formula & symmetry & system & theory & remark & density of states N(E) averaged over approximately EF ± 0.2 eV [states/eV per atom] \\
\hline
NaCl-type SnAs & - & (001) face, 11.4 Å film & DFT (PBEsol) & doubtful & 0.475 \\
SrMgScCd & P4mm, No. 99 & (110) face, 7.8 Å film & DFT-LDA & - & 1.236 \\
YNi₂B₂C & I4/mmm, No. 139 & (100) face, 5.3 Å film & DFT (PBEsol) & - & 0.506 \\
TaTe2 & P63/mmc & - & LDA (VWN) & - & 0.761 \\
RhAsI & P3m1, No. 156 & 2D sheet, 1 layer & DFT-LDA & - & 0.735 \\
Ca & - & thin film exposing the (110) face, about 10 Å thick, with Sr for the outermost Ca & PW91 & - & 1.451 \\
Mg₃Au & P6₃/mmc, No. 194 & (0001) face, 8.5 Å film & DFT (PBEsol) & - & 0.350 \\
Ag & - & thin film exposing the (0001) face, about 7 Å thick, with Cu for the outermost Ag & PBEsol+D3(BJ) & doubtful & 0.353 \\
VCoNiSi₆ & I4mm, No. 107 & - & r2SCAN meta-GGA & - & 0.295 \\
HfTiGeSi₃ & C2, No. 5 & (100) face, 8.6 Å film & DFT-LDA & - & 0.485 \\
TiSi & - & thin film exposing the (100) face, about 7 Å thick, with Hf for the outermost Ti & optB86b-vdW & - & 0.502 \\
hcp Mg & P63/mmc & (0001) surface, 12.8 Å film & rSCAN & doubtful: the k-mesh, or the interpolation on it, may be too coarse & 0.433 \\